DFT results

HSE06 predicts that Ga on Al's site next to interstitial O in alpha-Al2O3 (R-3c) (charge -1, spin 1/2, about C1 symmetry, nucleus: Al with 7 O at 1.86 to 2.15 Å, 1.98 Å from the atom with the most spin, mean of 2 alike) (remark: this charge is never the stable one; the isotropic part lacks core polarization) has a ²⁷Al isotropic hyperfine coupling constant of -31.4 MHz and an axial part b of the aluminum-27 hyperfine interaction (A∥ = A_iso + 2b) of 0.81 MHz.

HSE06 predicts that a defect pair of a missing nitrogen atom and hafnium replacing aluminum in aluminum nitride (charge 0, spin 1, about Cs symmetry, nucleus: Al with 3 N at 1.90 to 1.92 Å, 2.92 Å from the atom with the most spin, mean of 2 alike) (remark: the isotropic part lacks core polarization) has a ²⁷Al isotropic hyperfine coupling constant of 99.2 MHz and an axial part b of the aluminum-27 hyperfine interaction (A∥ = A_iso + 2b) of 8.60 MHz.